First-principles data

bare Si(100), with buckled dimers (p(2×2)), etch step SF4(g) → F (on 1 Si) + SF3 (on 1 Si) (SF4 breaking its S-F bond), 1.18 nm² cell by r²SCAN+rVV10 -> zero-point energy correction to the adsorption energy prior to reaction 0.02 eV, vibrational zero-point correction to the product energy with respect to the infinitely separated reactants 0.01 eV
aminated monoclinic HfO2(001), with 3.8 bridging NH2 and 3.8 bridging OH per nm², reaction N-H* + HfCl4 → N-HfCl3* + HCl (first ligand exchange), 1.06 nm² cell by r²SCAN+rVV10 -> ZPE correction to the adsorption energy of the unreacted adsorbed state 0.03 eV
amorphous SiO2 with 4.1 OH per nm², reaction O-H* + SiMe3(NC4H8) → O-SiMe3* + pyrrolidine (first ligand exchange), 1.45 nm² cell by r²SCAN+rVV10 (remark: one patch of a glass that a learned potential made) -> ZPE correction to the adsorption energy of the unreacted adsorbed state -0.04 eV, ZPE correction to the reaction energy, separated reactants → separated products 0.05 eV